Calculated properties

Crystal, Space group, Case, Functional, Remark, Result
polar orthorhombic (Pca21) ZrO2 with Ti on 9.38% of the cation sites, -, "stress-free, one quasi-random Zr29Ti3O64 cell, single domain, axis 1 the long one and 3 along the polarization as counted from fluorite", HSE06, not checked against measurements, piezoelectric tensor component e33 -1.72 C/m2; piezoelectric tensor component e31 -3.02 C/m2; piezoelectric tensor component e32 -2.12 C/m2; piezoelectric tensor component e15 -0.57 C/m2; piezoelectric tensor component e24 0.70 C/m2
ZrNi4Zn, "F-43m, no. 216", r2SCAN structure, r2SCAN + Boltzmann transport with a constant mean free path, not checked against measurements, "relative resistivity change in a transverse magnetic field (orbital effect, averaged over three axes, B times mean free path of 100 T nm) 2.1 %; relative resistivity change in a transverse magnetic field (orbital effect, averaged over three axes, B times mean free path of 1000 T nm) 74 %; three-axis-averaged longitudinal orbital magnetoresistance at Bλ = 100 T·nm 1.1 %; three-axis-averaged longitudinal orbital magnetoresistance at Bλ = 1000 T·nm 22 %"